We ran DFT-HSE06 on Ge3Sn (Fm-3m) (remark: doubtful) and found that its mean Fermi velocity is 10.38 10⁵ m/s. When ZrTe (P-6m2) (+3% uniaxial strain along [1-100]) is calculated with AM05, the mean Fermi velocity is 2.571 10⁵ m/s. We ran DFT-HSE06 on AgCu (Pmma) (remark: doubtful) and found that its mean Fermi velocity is 12.85 10⁵ m/s. When omega-phase titanium (uniaxial [0001] strain of -0.5%) is calculated with DFT-r2SCAN, the mean Fermi velocity is 2.120 10⁵ m/s, the energy relative to the unstrained cell is 0.318 meV/atom and the uniaxial stress, positive in tension is -1.295 GPa. When Ag2Nb (Immm) is calculated with DFT-r2SCAN (remark: doubtful), the mean Fermi velocity is 3.818 10⁵ m/s. When Ni2TaZn (P4/mmm) is calculated with DFT-PBEsol (remark: doubtful), the mean Fermi velocity is 4.118 10⁵ m/s. When L12 Pt3V ((001)-plane biaxial strain: +3%) is calculated with WC (remark: doubtful), the mean Fermi velocity is 2.424 10⁵ m/s. When Pd3Ru (Pm-3m) (at the lattice parameters of FePd3) is calculated with TM (remark: doubtful), the mean Fermi velocity is 3.389 10⁵ m/s. We ran DFT (LDA) on AuSn (Pm-3m) (remark: doubtful) and found that its mean Fermi velocity is 12.74 10⁵ m/s. When MgNNi (P4/mmm) is calculated with DFT-PBEsol, the mean Fermi velocity is 3.345 10⁵ m/s, the shear modulus (Hill average) is 74.44 GPa, the Young's modulus (Hill average) is 189.8 GPa, the elastic constant C11 is 191.1 GPa, the elastic constant C12 is 65.00 GPa and the elastic constant C13 is 75.03 GPa. When BaLa2Ir (R-3m) is calculated with DFT-r2SCAN (remark: doubtful), the mean Fermi velocity is 3.103 10⁵ m/s. We ran DFT (LDA) on SnTi3 (Pm-3m) (+1.6% biaxial strain in (001), no Poisson relaxation) and found that its mean Fermi velocity is 1.904 10⁵ m/s, its energy relative to the unstrained cell is 5.645 meV/atom and its mean in-plane stress, positive in tension is 3.999 GPa. When YPo (P63/mmc) is calculated with r2SCAN+SOC (remark: doubtful), the mean Fermi velocity is 3.927 10⁵ m/s. We ran LAK on tetragonal CsO2 (I4/mmm) (+2.4% biaxial strain in the (001) plane, other dimensions held) and found that its mean Fermi velocity is 0.917 10⁵ m/s. When CaPt2Al (P4/mmm) is calculated with MS-PBEl (remark: doubtful), the mean Fermi velocity is 4.695 10⁵ m/s. When B2 AlIr (+1.5% biaxial strain in (111), no Poisson relaxation) is calculated with DFT (LDA) (remark: doubtful), the mean Fermi velocity is 3.966 10⁵ m/s. When Pb2TeSe (P4/mmm) is calculated with AM05 (remark: doubtful), the mean Fermi velocity is 4.073 10⁵ m/s. When Ga2IrRu (Fm-3m) is calculated with r2SCAN+rVV10 (remark: doubtful), the mean Fermi velocity is 8.747 10⁵ m/s. We ran DFT-r2SCAN on alpha-tantalum hemicarbide ((10-10)-plane biaxial strain: -4.5%) (remark: doubtful) and found that its mean Fermi velocity is 4.512 10⁵ m/s. We ran HISS+SOC on HfPo (P63/mmc) (remark: doubtful) and found that its mean Fermi velocity is 4.514 10⁵ m/s. When LiPdV2 (P4/mmm) is calculated with DFT-PBEsol (remark: doubtful), the mean Fermi velocity is 3.156 10⁵ m/s. We ran DFT-r2SCAN on AuBa2Co (R3m) (remark: doubtful) and found that its mean Fermi velocity is 1.802 10⁵ m/s. When GeSn (C2/m) ((010)-plane biaxial strain: -3.6%) is calculated with DFT (LDA) (remark: doubtful), the mean Fermi velocity is 9.295 10⁵ m/s. We ran rSCAN on Au2Nb (P6/mmm) ((11-20)-plane biaxial strain: -4.5%) (remark: doubtful) and found that its mean Fermi velocity is 5.826 10⁵ m/s.